compound  symmetry  case  functional  result
BaAgGa3  I4mm  strained +2.25% in shear between [001] and [100]  DFT-PBEsol  DOS near EF (about ±0.2 eV) 0.417 states/eV per atom; strain energy 1.355 meV/atom; tangential stress 0.841 GPa
KNbSe3  Pm-3m  -  vdW-DF3-opt2  DOS near EF (about ±0.2 eV) 0.498 states/eV per atom